DFT (r2SCAN) predicts that GaIn2Sc2N5 (Cm) has an atomic volume of 11.5 Å3/atom.

DFT (LDA) gives Li3Cl2Br (I4/mmm) a calculated E_gap of 5.45 eV.

DFT (PBEsol) gives GaSc (Pm-3m) a DOS within ~0.2 eV of E_F of 0.470 states/eV per atom and a Fermi velocity averaged over the Fermi surface of 4.064 10⁵ m/s.

SevenNet-0 (machine-learned potential) gives oxygen on the hydrogen site (O_H) in Ga2BaH2 (P-3m1) (on 1 of 12 sublattice sites) a substitutional energy of -2.89 eV.